formula & system & method & remark & lowest principal value of the elastic dipole difference, saddle point minus orientation-averaged ground state (positive = expansive) [eV] & intermediate principal value of the saddle-point elastic dipole tensor relative to the orientation-averaged ground state (positive = expansive) [eV] & largest principal value of the saddle-point elastic dipole tensor relative to the orientationally averaged ground-state dipole tensor (positive for lattice expansion) [eV] \\
\hline
alpha-quartz GeO$_{2}$ & bromine hopping between interstitial positions, path: the lowest for long-range travel along one line, charge -1 & DFT-PBEsol & a rival form or path lies close; not checked against measurements & -1.1 & 1.2 & 5.1 \\
theta-Al$_{2}$O$_{3}$ & platinum hopping between interstitial positions, path: the lowest for long-range travel along one line, charge 0 & DFT-PBEsol & not checked against measurements & -2.3 & 1.0 & 8.1 \\